First-principles data

1. α-cristobalite SiO2(101) with 4.9 single silanols per nm², N atom (in Cl3H2MoN; bonded to 2 H and Mo) of the adsorbed product of the step O-MoCl4* + NH3 → O-MoCl3(NH2)* + HCl (earlier: MoCl5 binds at O-H and loses Cl as HCl), coverage 0.61 per nm²: HSE06 ΔSCF on r2SCAN+rVV10 geometries (remark: not checked against measurements; the product may have lower forms) N 1s CLS relative to N coordinated to 3 H in an isolated NH3 molecule -1.00 eV
2. Si(100)-(2×1) with one OH and one H coadsorbed on each dimer in a non-alternating arrangement along the row, N atom (in C6H16HfN2; bonded to 2 C and Hf; one of 2 alike) of the adsorbed product of the step O-H* + O-Hf(NEtMe)3* → (O)2Hf(NEtMe)2* + HNEtMe (earlier: Hf(NEtMe)4 binds at O-H and loses NEtMe as HNEtMe), coverage 0.85 per nm²: r2SCAN ΔSCF on r2SCAN+rVV10 geometries (remark: not checked against measurements; the product may have lower forms) binding-energy offset of the N 1s photoemission line from that of N bonded to one Hf and 2 C in Hf(NMeEt)4 gas -0.46 eV, N 1s core-level shift in the initial-state approximation, referenced to N bonded to 2 C and one Hf in the free Hf(NEtMe)4 molecule 0.51 eV, final-state contribution to the N 1s core-level shift relative to N bonded to 2 C and Hf in gas-phase Hf(NEtMe)4 -0.97 eV